{"compound": "Mg15Th", "space_group": "P-6m2", "method": "BEEF-vdW", "ρ_calc [g/cm³]": 2.54, "energy relative to the most stable decomposition products [meV atom⁻¹]": 45, "D(E_F) [per eV per atom]": 0.45}